First-principles data

Q: What does DLPNO-CCSD(T)/CBS//B3LYP-D4 plus ωB97M-V/SMD solvation with no outer waters give for the aqueous equilibrium [TaOF2(OH)2(H2O)]⁻ + HF ⇌ [TaOF3(OH)(H2O)]⁻ + H2O (remark: not checked against measurements, and ωB97M-V/SMD's mean absolute error on binding constants is 9.3 log units)?
A: The logarithmic equilibrium constant log K at 25 °C is 9.7.

Task: estimate the ωB97M-V/SMD//B3LYP-D4 with no outer waters result for the equilibrium [MoO3(OH)]⁻ + C6H6O3 ⇌ [MoO3(C6H5O3)(H2O)]⁻ in aqueous solution (ligand, in any protonation state: maltolate) (remark: not checked against measurements, and ωB97M-V/SMD's mean absolute error on binding constants is 9.3 log units).
Answer: logarithmic equilibrium constant log K at 25 °C -1.6 and standard Gibbs free energy of reaction at 25 °C 9.0 kJ/mol

Q: What does r2SCAN-D4/SMD//B3LYP-D4 with 12 explicit outer waters give for the aqueous complexation reaction [Hf(OH)6]²⁻ + C3H6O3 = [Hf(C3H4O3)(OH)4]²⁻ + 2 H2O (ligand, in any protonation state: L-lactate) (remark: not checked against measurements, and ωB97M-V/SMD's mean absolute error on binding constants is 2.5 log units; a structure keeps a stray imaginary mode)?
A: The logarithmic equilibrium constant log K at 25 °C is 10.0.

Q: What does PBE0-D3(BJ)/SMD//B3LYP-D4 with 12 explicit outer waters give for the substitution step from [Ta(C2O4)(OH)4]⁻ to [Ta(C2O4)2(OH)2(H2O)]⁻ in water (C2H2O4 consumed, H2O released) (ligand, in any protonation state: oxalate) (remark: not checked against measurements, and ωB97M-V/SMD's mean absolute error on binding constants is 2.5 log units)?
A: The logarithmic equilibrium constant log K at 25 °C is 4.0.

Task: estimate the ωB97M-V/SMD//B3LYP-D4 with no outer waters and a literature proton hydration energy result for Pt(OH)4(H2O)2(aq) + H⁺ + HSO4⁻ = Pt(SO4)(OH)2(H2O)3(aq) + H2O (ligand, in any protonation state: sulfate) (remark: not checked against measurements, and ωB97M-V/SMD's mean absolute error on binding constants is 9.3 log units).
Answer: logarithmic equilibrium constant log K at 25 °C 4.2 and standard Gibbs free energy of reaction at 25 °C -24.2 kJ/mol

Q: What does PBE0-D3(BJ)/SMD//B3LYP-D4 with 12 explicit outer waters give for the reaction [Ru(OH)4(H2O)2] + H3PO4 ⇌ [Ru(H2PO4)(OH)3(H2O)2] + H2O in aqueous solution (ligand, in any protonation state: phosphate) (remark: not checked against measurements, and ωB97M-V/SMD's mean absolute error on binding constants is 2.5 log units)?
A: The logarithmic equilibrium constant log K at 25 °C is -0.8.

Task: estimate the PBE0-D3(BJ)/SMD//B3LYP-D4 with 12 explicit outer waters result for the reaction [Sn(H3SiO4)(OH)3(H2O)2] + H4SiO4 ⇌ [Sn(H3SiO4)2(OH)2(H2O)2] + H2O in aqueous solution (ligand, in any protonation state: silicate) (remark: not checked against measurements, and ωB97M-V/SMD's mean absolute error on binding constants is 2.5 log units).
Answer: logarithmic equilibrium constant log K at 25 °C 2.4

Q: What does ωB97M-V/SMD//B3LYP-D4 with no outer waters give for the reaction [MoO(OH)3(H2O)] + C3H4O4 ⇌ [MoO(C3H2O4)(OH)(H2O)2] + H2O in aqueous solution (ligand, in any protonation state: malonate) (remark: not checked against measurements, and ωB97M-V/SMD's mean absolute error on binding constants is 9.3 log units)?
A: The logarithmic equilibrium constant log K at 25 °C is 4.7 and the standard Gibbs free energy of reaction at 25 °C is -26.9 kJ/mol.

Task: estimate the PBE0-D3(BJ)/SMD//B3LYP-D4 with 12 explicit outer waters result for the conversion of [TiO(OH)4]²⁻ and C6H6O to [TiO(C6H5O)(OH)3]²⁻ and H2O in the aqueous phase (ligand, in any protonation state: phenolate) (remark: not checked against measurements, and ωB97M-V/SMD's mean absolute error on binding constants is 2.5 log units).
Answer: logarithmic equilibrium constant log K at 25 °C 1.7

Q: What does ωB97M-V/SMD//B3LYP-D4 with 12 explicit outer waters give for the substitution step from [WO2(C2H4NO2)(OH)2]⁻ to [WO3(C2H4NO2)(C2H5NO2)]⁻ in water (C2H5NO2 consumed, H2O released) (ligand, in any protonation state: glycinate) (remark: not checked against measurements, and ωB97M-V/SMD's mean absolute error on binding constants is 2.5 log units)?
A: The logarithmic equilibrium constant log K at 25 °C is -0.1 and the standard Gibbs free energy of reaction at 25 °C is 0.6 kJ/mol.

Task: estimate the ωB97M-V/SMD//B3LYP-D4 with 12 explicit outer waters result for the conversion of [WO4]²⁻ and C3H6O3 to [WO3(C3H4O3)]²⁻ and H2O in the aqueous phase (ligand, in any protonation state: L-lactate) (remark: not checked against measurements, and ωB97M-V/SMD's mean absolute error on binding constants is 2.5 log units).
Answer: logarithmic equilibrium constant log K at 25 °C 5.2 and standard Gibbs free energy of reaction at 25 °C -29.7 kJ/mol

Q: What does ωB97M-V/SMD//B3LYP-D4 with no outer waters give for the aqueous-phase complexation reaction Ta(C5H7O2)(OH)4 + C5H8O2 ⇌ TaO(C5H7O2)2(OH) + 2 H2O (ligand, in any protonation state: acetylacetonate) (remark: not checked against measurements, and ωB97M-V/SMD's mean absolute error on binding constants is 9.3 log units)?
A: The logarithmic equilibrium constant log K at 25 °C is 1.3 and the standard Gibbs free energy of reaction at 25 °C is -7.2 kJ/mol.

Q: What does PBE0-D3(BJ)/SMD//B3LYP-D4 with no outer waters give for the aqueous equilibrium [Ge(C2O4)2(OH)2]²⁻ + C2H2O4 ⇌ [Ge(C2O4)3]²⁻ + 2 H2O (ligand, in any protonation state: oxalate) (remark: not checked against measurements, and ωB97M-V/SMD's mean absolute error on binding constants is 9.3 log units)?
A: The logarithmic equilibrium constant log K at 25 °C is 8.9.